DFT results

TiS [P-6m2]
functional: r2SCAN+rVV10
plasma frequency along a: 1.27 eV
plasma frequency along b: 1.27 eV
plasma frequency along c: 1.41 eV
highest plasma frequency of any direction: 1.41 eV

Sc2TiCo5B2 [P4/mbm]
functional: r2SCAN+rVV10
formation energy: -0.5 eV per atom

Ti4NbCo5 [P4/mmm]
functional: r2SCAN
density: 7.07 g/cm³
energy above competing phases: 3 meV/atom
cohesive energy: 5.23 eV/atom
states at Fermi level: 0.60 per eV per atom

defect chalcopyrite CdIn₂Te₄(103) slab
functional: r2SCAN+rVV10
surface energy: 0.5 J/m²

PbSe(010) slab [Cmcm]
functional: r2SCAN+rVV10
ionization energy: 4.6 eV

hexagonal NbSi₂
functional: r2SCAN
resistivity at 300 K of a square wire 8 nm wide in r2SCAN: 33.4 μΩ cm

Er₄Si₃ [I-43d]
functional: HSE06
remark: 4f moments left out
magnetic moment: 0.0 μB per atom

GaAlAsP [R3m]
functional: Boltzmann equation in r2SCAN
share of the lattice thermal conductivity that is tunnelling between modes at 300 K by the Boltzmann equation in r2SCAN: 0.13 %
ratio of the lattice thermal conductivity in r2SCAN at 300 K in the best direction to that in the worst: 1.14
lattice thermal conductivity in r2SCAN at 300 K in the worst direction: 45.46 W/(m K)
mean width of the phonons, as a share of their frequency, in r2SCAN at 300 K: 0.5 %
mean lattice thermal conductivity at 300 K by the Boltzmann equation in r2SCAN: 49.66 W/(m K)